According to r2SCAN+rVV10, a top Hf atom (originally bonded to 6 F; already out on the surface, 6.3 Å from its lattice site) carrying 1 OH (the surface has 1 F fewer) on fluorinated monoclinic HfO₂(1̄11) surface at a F coverage of 18.3 nm⁻² (surface: rebuilt, cell area: 1.31 nm²) (remark: the surface has many rebuilt forms, and lower ones may exist; the surface is metastable, as it has a lower form) has a Hf Bader charge of 2.84 e, a total Bader charge on the ligands of -0.65 e, an outward movement of the Hf atom of -1.31 Å, a minimum Hf-surface bond length of 2.09 Å and a number of remaining Hf–surface bonds of 3.